Simulation summary

| Formula | Symmetry | System | expt. | Method | Remark | Result |
|---|---|---|---|---|---|---|
| AgSn | P6̄m2, #187 | - | - | MACE-MPA-0 (machine-learned potential) | - | lowest optical phonon frequency at Γ (imaginary shown as negative) 62.04 cm-1 |
| rutile titania | P4₂/mnm, #136 | - | - | PET-MAD-S 1.6 (machine-learned potential) | - | lowest optical phonon frequency at Γ (imaginary shown as negative) -113.2 cm-1 |
| delafossite AgTaN₂ | - | - | - | PET-OMat-S (machine-learned potential) | - | lowest optical phonon frequency at Γ (imaginary shown as negative) -65.41 cm-1 |
| In₂Al₂Sb₃As | R3m, #160 | on the lattice of Ga2Al2Sb3As | - | PET-OMAD-S (machine-learned potential) | - | lowest optical phonon frequency at Γ (imaginary shown as negative) 20.75 cm-1 |
| TiF₂Br₂ | Cmmm, #65 | - | - | MACE-MPA-0+D3(BJ) (machine-learned potential) | - | lowest optical phonon frequency at Γ (imaginary shown as negative) 49.48 cm-1 |
| barium indium niobate | P4/mmm, #123 | +3% biaxial strain in the (001) plane | - | SevenNet-l3i5 (machine-learned potential) | - | lowest optical phonon frequency at Γ (imaginary shown as negative) -308.9 cm-1 |
| MoRu₂Co | P4/mmm, #123 | - | - | MACE-MPA-0 (machine-learned potential) | - | lowest optical phonon frequency at Γ (imaginary shown as negative) 113.7 cm-1 |
| lanthanum aluminum oxide | P2₁/m, #11 | - | LaAlO3 (phase not stated): electronic permittivity 4, refractive index 4.98 (at 299792 nm, at 1 THz) | DFT-PBEsol | - | lowest optical phonon frequency at Γ (imaginary shown as negative) 99.05 cm-1; average high-frequency dielectric constant 3.741; orientationally averaged refractive index in the long-wavelength limit 1.934 |
| wurtzite ZnS | P63mc | +1% biaxial strain in the (0001) plane | - | Stillinger-Weber (force field) | - | lowest optical phonon frequency at Γ (imaginary shown as negative) 86.38 cm-1 |
| MnCoPdFe | P4mm, #99 | - | - | MACE-MPA-0 (machine-learned potential) | - | lowest optical phonon frequency at Γ (imaginary shown as negative) 128.8 cm-1 |
| SnSi₉ | R3m, #160 | - | - | DFT-PBE | - | lowest optical phonon frequency at Γ (imaginary shown as negative) 53.83 cm-1 |
| InAlAsSb | R3m | on the lattice of GaAlAsSb | - | DFT-PBE | - | lowest optical phonon frequency at Γ (imaginary shown as negative) 25.06 cm-1 |
| Hg₆SeS₂Te₃ | P31m, #157 | - | - | Stillinger-Weber (force field) | - | lowest optical phonon frequency at Γ (imaginary shown as negative) 43.65 cm-1 |
| AuCuSn₂ | P3̄m1, #164 | - | - | PET-MAD-S 1.6 (machine-learned potential) | - | lowest optical phonon frequency at Γ (imaginary shown as negative) 69.53 cm-1 |
| wurtzite cadmium(II) selenide | - | - | - | DFT-PBE | - | lowest optical phonon frequency at Γ (imaginary shown as negative) 34.67 cm-1 |
| α-zirconium | P6₃/mmc, #194 | - | - | DFT-PBEsol | - | lowest optical phonon frequency at Γ (imaginary shown as negative) 62.81 cm-1 |
| alpha-GeTe | R3m | -0.75% biaxial strain in the (0001) plane | - | DFT-PBEsol | - | lowest optical phonon frequency at Γ (imaginary shown as negative) 86.67 cm-1 |
| rutile GeO2 | P42/mnm | - | - | PET-OMat-S (machine-learned potential) | - | lowest optical phonon frequency at Γ (imaginary shown as negative) 110.8 cm-1 |
| CuAl₅ | P3̄m1, #164 | - | - | DFT (r2SCAN) | - | lowest optical phonon frequency at Γ (imaginary shown as negative) 24.73 cm-1 |
| In₄TeSeS₂ | P3m1, #156 | - | - | PBE+D3(BJ) | - | lowest optical phonon frequency at Γ (imaginary shown as negative) 19.79 cm-1 |
| aurous sulfide | Pn3̄m, #224 | at 3 GPa | - | AM05 | - | lowest optical phonon frequency at Γ (imaginary shown as negative) 13.26 cm-1 |
| InGaSeTe | R3m | -2% biaxial strain in the (0001) plane | - | PBE+D3(BJ) | - | lowest optical phonon frequency at Γ (imaginary shown as negative) 42.44 cm-1 |
| Co₉Al₂Ge | P3̄m1, #164 | - | - | SevenNet-l3i5 (machine-learned potential) | - | lowest optical phonon frequency at Γ (imaginary shown as negative) 80.67 cm-1 |
| Al₂PAs | P3m1, #156 | - | - | DFT-PBEsol | - | lowest optical phonon frequency at Γ (imaginary shown as negative) 82.63 cm-1; average high-frequency dielectric constant 8.956 |
| MgZnO2 | R3m | +1% biaxial strain in the (0001) plane | - | DFT-PBE | - | lowest optical phonon frequency at Γ (imaginary shown as negative) 123.0 cm-1; average high-frequency dielectric constant 3.864 |
| fluorite calcium difluoride | - | -1% biaxial strain in the (001) plane | CaF2 (Fm-3m): size of the birefringence 0.0025 (evaporated film, from columnar microstructure, optic axis normal to film); unstrained CaF2 (Fm-3m): electronic permittivity 2.06, refractive index 1.43 (mean index) | DFT-PBE | - | lowest optical phonon frequency at Γ (imaginary shown as negative) 243.0 cm-1; average high-frequency dielectric constant 2.263; orientationally averaged refractive index in the long-wavelength limit 1.504; birefringence Δn (n_e − n_o) 0.003 |
| Cd₆ZnS₇ | I4̄m2, #119 | - | - | PET-OMat-S+D3(BJ) (machine-learned potential) | - | lowest optical phonon frequency at Γ (imaginary shown as negative) 33.00 cm-1 |
| Ga₂AlP₃ | I4̄m2, #119 | -0.8% biaxial strain in the (001) plane | - | PET-MAD-S 1.6 (machine-learned potential) | - | lowest optical phonon frequency at Γ (imaginary shown as negative) 98.83 cm-1 |
| Co2AgCu3 | Pm | - | - | MACE-MPA-0 (machine-learned potential) | - | lowest optical phonon frequency at Γ (imaginary shown as negative) 71.45 cm-1 |
| RbKCl₂ | P4/mmm, #123 | +0.5% uniaxial strain along [100] | - | DFT-PBE | - | lowest optical phonon frequency at Γ (imaginary shown as negative) 49.54 cm-1; average high-frequency dielectric constant 2.276; orientationally averaged refractive index in the long-wavelength limit 1.509 |
| MgCd2SSe2 | Imm2 | -3.6% biaxial strain in the (001) plane, other dimensions held | - | DFT (LDA) | doubtful | lowest optical phonon frequency at Γ (imaginary shown as negative) 31.10 cm-1 |
| hexagonal close-packed titanium | - | +1.5% biaxial strain in the (0001) plane, other dimensions held | - | DFT-PBE | - | lowest optical phonon frequency at Γ (imaginary shown as negative) 135.6 cm-1 |